| crystal | symmetry | case | functional | remark | valence band maximum below the vacuum level [eV] |
|---|---|---|---|---|---|
| ordered AgGaTe₀.₅S₁.₅(201̄) surface | C2 | Ag-terminated, with S beneath, from the bulk band edges | HSE06 | - | 5.96 |
| aluminum arsenate(100) surface | I4̄ | O-terminated, with O and AlAs beneath, from the bulk band edges | HSE06 | - | 11.42 |
| double perovskite Ba2MnWO6 | Fm-3m | (100) surface, ending in half a plane of Ba over O, from the bulk band edges | r²SCAN+U | - | 2.97 |
| Bi2 S2 Se1(0001) surface | R3̄m | S-terminated, with Bi beneath, from the bulk band edges | HSE06 | - | 6.57 |
| Sr2Co(PO4)2 | P21/c | (100) surface, ending in SrO over O, from the bulk band edges | HSE06 | - | 6.13 |
| Cu2InO4 | I41/a | (211) surface, ending in O over O and InO, from the bulk band edges | HSE06 | - | 6.74 |
| Hf2 Ni1 Ru1 Sb2(001) surface | I4̄2d | NiRu-terminated, with Hf₂Sb₂ beneath, from the bulk band edges | HSE06 | - | 4.17 |
| Ag5 Ba2 S6 Y1(010) surface | C2/m | Ag5 Ba2 S6 Y1-terminated, with Ag5 Ba2 S6 Y1 beneath, from the bulk band edges | r²SCAN | - | 4.64 |
| Ba1 Cl1 N1 O3(100) surface | Pnma | Ba-terminated, with O beneath, from the bulk band edges | r²SCAN | - | 7.70 |
| layered perovskite Li₂La₂Ti₃O₁₀(001) surface | - | terminated by a half layer of Li, with O beneath, from the bulk band edges | r²SCAN | - | 5.69 |
| Cr4 Cu3 O24 P6(010) surface | P1̄ | O-terminated, with CrO₂ beneath, from the bulk band edges | r²SCAN+U | - | 6.88 |
| Co1 O10 P2 V2(010) surface | P2₁/c | terminated by a half layer of O, with V beneath, from the bulk band edges | r²SCAN+U | - | 5.93 |
| ordered MgTe₀.₂₅Se₀.₅S₀.₂₅(100) surface | P4̄m2 | Mg₂TeS-terminated, with Mg₂Se₂ beneath, from the bulk band edges | HSE06 | - | 6.17 |
| Ba1 F6 Mn1 Zn1(101̄1) surface | P312 | F-terminated, with F and Zn beneath, from the bulk band edges | r²SCAN+U | - | 6.01 |
| MoO2(NO3)2 | P21/c | (10-1) surface, ending in half a plane of O over N, 2 O, O, Mo, O, half a plane of O and 2 O, from the bulk band edges | HSE06 | - | 9.40 |
| BeSiAsP | Cc | (010) surface, ending in SiAs over BeP, from the bulk band edges | HSE06 | - | 5.74 |
| Hf2ON2 | I4/mmm | (100) surface, ending in Hf2ON2 over Hf2ON2, from the bulk band edges | HSE06 | - | 5.45 |
| AgCd2GaSe4 | I-42m | (001) surface, ending in half a plane of Cd over 2 Se, from the bulk band edges | r²SCAN+rVV10 | - | 5.47 |
| O4 Ti1 V1(110) surface | C2/m | O-terminated, with O and V beneath, from the bulk band edges | HSE06 | - | 7.02 |
| NaAlI4 | Pnma | (100) surface, ending in 2 I over Na, from the bulk band edges | r²SCAN+rVV10 | - | 6.46 |
| Ge1 La2 Mg1 O6(112̄0) surface | R3̄ | O-terminated, with O and O beneath, from the bulk band edges | HSE06 | - | 7.38 |
| Ba4Ti3O10 | I4/mmm | (100) surface, ending in Ba4Ti3O10 over Ba4Ti3O10, from the bulk band edges | HSE06 | - | 5.29 |
| ordered ZnTe₀.₅Se₀.₅(110) surface | I4̄2d | Zn-terminated, with TeSe beneath, from the bulk band edges | HSE06 | - | 5.90 |
| Sr2TmTaO6 | P21/c | (10-1) surface, ending in O over O and O, from the bulk band edges | r²SCAN | 4f levels left out | 6.33 |
| F6 Sr2 Zn1(010) surface | Cmce | F-terminated, with Zn beneath, from the bulk band edges | r²SCAN | - | 7.08 |
| Ag1 Bi1 Cr2 O8(112) surface | I4̄ | O-terminated, with O and O beneath, from the bulk band edges | r²SCAN | - | 7.12 |
| B6 Ca1 O18 Sn1 Sr6(101̄1) surface | R3̄ | Sr-terminated, with 2 O beneath, from the bulk band edges | HSE06 | - | 5.74 |
| ordered Mg₀.₅Cd₀.₅Te(101̄) surface | Pm | terminated by a half layer of Cd, with 2 Te beneath, from the bulk band edges | HSE06 | - | 5.92 |
| manganese(II) phosphate(011) surface | P2₁/c | terminated by a half layer of O, with Mn, a half layer of O and P beneath, from the bulk band edges | HSE06 | - | 7.09 |
| hexagonal lanthanum hydroxide(101̄0) surface | P6₃/m | O-terminated, with 2 H beneath, from the bulk band edges | HSE06 | - | 6.52 |
| Sn3(PO4)2 | P21/c | (10-2) surface, ending in O over O and 2 Sn, from the bulk band edges | r²SCAN | - | 6.35 |
| O1 Sb2 Sr2 Zn2(0001) surface | P6₃/mmc | Zn-terminated, with Sb beneath, from the bulk band edges | r²SCAN | - | 4.70 |